| formula | space group | method | remark | ΔE_mix vs. I4mm Ag4Ga3 and I4mm Au4Ga3 [meV/atom] |
|---|---|---|---|---|
| orthorhombic AgAu3Ga3 | Fmm2 | PBEsol | doubtful: the cell and its end members may not have kept one structure | -30.49 |
| orthorhombic Ag3Au5Ga6 | Amm2 | PBEsol | doubtful: the cell and its end members may not have kept one structure | -29.59 |